Simulation summary

beta-N4Si3 (P63/m, no. 176), V_N–H_i pair, charge +1, spin 1/2, on the N site with 3 Si at a mean 1.73 Å, about Cs symmetry, nucleus: N with 3 Si at 1.71 to 1.75 Å, 1.71 Å from the atom with the most spin, mean of 2 alike | HSE06 (remark: this charge is never the stable one) | isotropic part of the nitrogen-14 hyperfine tensor 11.4 MHz | nitrogen-14 anisotropic hyperfine parameter (A∥ − a)/2 2.07 MHz | ¹⁴N nuclear quadrupole coupling constant -2.29 MHz | asymmetry parameter η 0.17 | net spin within the atom's Voronoi cell 0.041 electrons | net s-electron spin within the atom's projector augmented-wave sphere 0.004 electrons